Simulation summary

- adsorbate-free Si(100) with buckled Si-Si dimers in a p(2×2) arrangement, C atom (in C4H10N; bonded to 3 H and C; one of 2 alike) of reacted SiH3(NEt2) (split into SiH3 (on Si) and C4H10N (on Si)), adsorbed at an areal density of 0.85/nm²: HSE06 ΔSCF on r2SCAN+rVV10 geometries (remark: not checked against measurements; other products may be lower) core-level C 1s binding-energy shift (relative to C bonded to 3 H and C in gaseous SiH3(NEt2)) -0.88 eV